BN (space group F-43m), C on B's site next to a vacancy of B, charge 0, spin 1, about Cs symmetry, nucleus: B with 4 N at 1.51 to 1.58 Å, 1.51 Å from the atom with the most spin | HSE06 | quadrupole coupling eQVzz/h of ¹¹B: -0.51 MHz | field-gradient asymmetry η: 0.40 | net spin on the atom (in its Voronoi cell): -0.008 electrons | net s spin on the atom (in its PAW sphere): -0.004 electrons | net p spin on the atom (in its PAW sphere): -0.012 electrons